Simulation summary

compound & symmetry & case & theory & remark & on-site force constant of B (softest direction) [eV/Å²] & on-site force constant of B (intermediate direction) [eV/Å²] & on-site force constant of B (stiffest direction) [eV/Å²] \\
\hline
zinc-blende ZnSe & F$\bar{4}$3m & $\mathrm{B_{Se}}$ center, charge -1, 2 unpaired electrons & r²SCAN & - & 6.1 & 6.1 & 13.3 \\
wurtzite ZnO & P63mc & B on O's site, charge +3, B relaxed off the site, like an interstitial beside a vacancy & PBEsol & from a small supercell, whose images affect the defect strongly; the force constants are rough & 11.2 & 34.7 & 45.8 \\